O-vacancy defect in amorphous InGaZnO₄, 168-atom sample no. 6, Fermi level at the conduction band minimum, against ½O2 / r2SCAN (remark: a learned potential made the glass; not checked against measurements) / formation energy at the most stable site (charge +2): 2.05 eV / formation energy at the most stable site (charge 0): 2.95 eV